DFT results

rhombohedral F6SnZn (R-3, #148) / HSE06 / HSE06 electron DOS mass: 0.54 m_e / electron complexity factor (HSE06): 1 / HSE06 electron effective mass along the lightest direction: 0.51 m_e / largest principal electron effective mass (HSE06): 0.57 m_e / assured HSE06 conduction-band complexity factor: 1 / assured electron density-of-states effective mass (HSE06): 0.54 m_e
tetragonal Hf2Ni (I4/mcm, #140), (312) slab, ISPIN = 1 / r2SCAN / surface energy σ: 2.1 J/m2
trigonal C2Mo2N4NbTa3 (P3m1, #156), gap: HSE06 / Meep, on r²SCAN / best focus (BF) difference between two pitches on the photomask: 4.7 nm / dense-line contrast of the mask: 96.3 %
Nb8Mo6O7 (P4/mmm) / HSEsol / magnetic moment: 0.0 μB/atom
monoclinic Ba3O9Tb4 (P21, #4) / HSE06 (remark: 4f levels left out) / calculated minimum vertical gap between the valence and conduction bands: 4.68 eV
YAl (Cmcm) / r2SCAN / E_form: -0.5 eV per atom
orthorhombic AgBaDyTe3 (Cmcm, #63), temperature: 300 / HSE06 / lattice part of the thermal conductivity parallel to c at room temperature (Boltzmann transport theory, HSE06 hybrid DFT): 0.91 W m-1 K-1
monoclinic Cu2SeTe2Zr (C2/m, #12) / r2SCAN / E_form: -0.7 eV per atom